LaAgOSe (P4/nmm), point defect Ca_{Ag}, substitution level 1/8
functional: DFT-r2SCAN
substitution energy: -1.24 eV

Li3ZnSc8Ni4 (I4/mmm)
functional: GAM
volume: 18.4 Å³ per atom

ZrSnSiGeO8 (I-4m2)
functional: v2-sregTM
hole mass (harmonic mean over directions): 2.494 m_e

Hf2Ti2SnS10, point defect Te_{S} (next to 1 Sn and 2 Ti) in a sheet, substitution level 1/30
functional: HISS
ionization energy: 7.03 eV